Simulation summary

Compound & Symmetry & System & measured & Method & Result \\
\hline
digallium tritelluride (Ga$_2$Te$_3$) & R$\bar{3}$m & - & Ga2Te3 (F-43m): formation enthalpy -199 kJ/mol (298 K, calorimetry) & PBE+D3(BJ) & formation energy -0.19 eV/atom \\
PbGeSe$_3$ & P3m1 & +1.5% isotropic strain within the (0001) plane & - & rVV10 & volume 26.5 Å³/atom \\